Computed values

r²SCAN run on hexagonal CaGa2(10-10) (#194), Ga-terminated, with Ga beneath and, on the other side, Ca-terminated, with Ga beneath finished: mean surface energy γ = 1.25 J/m^2, azimuthally averaged mean surface stress (tensile > 0) = 0.4 N/m
r²SCAN run on monoclinic Ti3SnO8(001) (#3), O-terminated, with O and 2 Ti beneath and, on the other side, terminated by 2 O, with TiSn beneath finished: mean surface energy γ = 1.39 J/m^2, energy of occupied surface states above the valence band maximum = 0.26 eV, azimuthally averaged mean surface stress (tensile > 0) = 0.8 N/m
r²SCAN run on hexagonal Mg15Si(10-10) (#187), terminated by 4 Mg, with 4 Mg and 4 Mg beneath and, on the other side, Mg3Si-terminated, with 4 Mg beneath finished: mean surface energy γ = 0.67 J/m^2, azimuthally averaged mean surface stress (tensile > 0) = 0.8 N/m
r²SCAN run on LiYGa4 (P-6m2), (10-11) surface, ending in half a plane of Li over Ga finished: mean surface energy γ = 1.12 J/m^2, azimuthally averaged mean surface stress (tensile > 0) = 1.1 N/m
r²SCAN+rVV10 run on triclinic BiHgN(011) (#2), terminated by 0.5 Hg (out of BiHg), with N beneath and, on the other side, terminated by BiHg0.5 (out of BiHg), with Hg beneath finished: mean surface energy γ = 0.21 J/m^2, azimuthally averaged mean surface stress (tensile > 0) = 0.1 N/m
r²SCAN run on perovskite-type TmRh3B(100), TmRh-terminated, with Rh2B beneath and, on the other side, Rh2B-terminated, with TmRh beneath finished: mean surface energy γ = 2.25 J/m^2, azimuthally averaged mean surface stress (tensile > 0) = 1.6 N/m
r²SCAN+rVV10 run on Sr8Bi4OF2 (I4/mmm), (101) surface, ending in SrO over Sr and, on the other side, ending in Sr over Bi, Sr and F finished: mean surface energy γ = 0.74 J/m^2, energy separation of unfilled surface states below the conduction-band bottom = 0.30 eV, azimuthally averaged mean surface stress (tensile > 0) = 0.1 N/m
r²SCAN run on CaCu5-type lanthanum pentanickel(10-11), terminated by a half layer of Ni, with Ni and Ni beneath and, on the other side, terminated by a half layer of Ni, with LaNi2 beneath finished: mean surface energy γ = 1.93 J/m^2, azimuthally averaged mean surface stress (tensile > 0) = 1.7 N/m